Calculated properties

compound	symmetry	system	method	remark	result
tetragonal Sr2TiNbO6	P4/mmm	shear strain of +2.25% between the [110] and [001] directions	CHGNet 0.3.0 (machine-learned potential)	-	energy relative to the unstrained cell 0.977 meV/atom; shear stress 1.104 GPa
rhombohedral Y2In2AlN5	R-3m	-	DFT (PBEsol)	-	mean electron effective mass 0.38 m_e
trigonal AuAgSn2	P3m1	-	DFT (PBE)	-	formation energy -0.1 eV/atom
hexagonal Sc2RuN2O2	P-6m2	-	MACE-MPA-0 (machine-learned potential)	without LO-TO splitting	highest zone-center phonon frequency 541 cm-1
rhombohedral RbYS2	R-3m	(11-20) in-plane biaxial strain of +2%	GW (G₀W₀@PBE)	-	theoretical smallest direct gap 4.348 eV
RuCuAl4	Cmmm	-1% biaxial strain in the (100) plane	DFT (LDA)	-	lattice constant a 4.442 Å; lattice constant b 8.235 Å; lattice constant c 4.419 Å; density 5.601 g/cm³; mean distance to the nearest neighbour 2.560 Å; shortest distance from Cu to its first shell of neighbours 2.559 Å
PtCo2Si6	Immm	-	DFT (r2SCAN)	doubtful: it includes the strain energy of another functional's geometry	formation energy -0.4 eV/atom
monoclinic Ta3NbO10	Pm	-	PBE+U	-	hole mass (harmonic mean over directions) 1.990 m_e